{"formula": "amorphous In-Ga-Zn oxide (In:Ga:Zn = 4:2:3)", "case": "In atom (bonded to 6 O; 3.71 Å from the defect) at an O vacancy holding one H (charge +1; as H on metal; the missing O was bonded to 2 In and 1 Ga; nearest metals Ga at 1.7 Å, In at 2.2 Å, In at 2.3 Å, Zn at 2.7 Å and Zn at 3.5 Å)", "xc": "DFT-r2SCAN", "remark": "such values missed their lab check, which had only other elements; a learned potential made the glass", "¹¹⁵In nuclear quadrupole coupling constant (C_Q) [MHz]": -159, "electric field gradient asymmetry parameter": 0.32}
{"formula": "brookite TiO2 with 4 Al for Ti and 4 Sb for Ti in 8 formula units", "case": "lowest arrangement found, stress-free", "xc": "DFT-PBEsol", "remark": "the same calculation in r2SCAN+rVV10 missed its lab check; these methods wrongly put other TiO2 phases below rutile; the brookite cell's phonons weren't tested", "ΔE vs. rutile [meV per formula unit]": 119.4}